thermal Co(iPr-amd)2/Al(CH₃)₃ ALD process for Co on Co(0001), doses: 10 Pa for 2 s then 100 Pa for 10 s, with 5 s purges, iPr-amd: N,N'-diisopropylacetamidinate | a mean-field microkinetic model on rev-vdW-DF2 (worse than guessing on published processes) (remark: this model missed its lab check; the precursor already loosens a ligand as it lands; the model has no sink for the precursor's carbon, so any that stays limits growth; saturation is unsure, as dense layers rebuild the surface; no growth of Co, with solid C favoured; that may be false, as this functional puts deposition too far uphill) | net GPC (Co, 200 °C): 0.00 atoms/nm² | net GPC (Co, 300 °C): 0.00 atoms/nm² | net GPC (Co, 400 °C): 0.00 atoms/nm²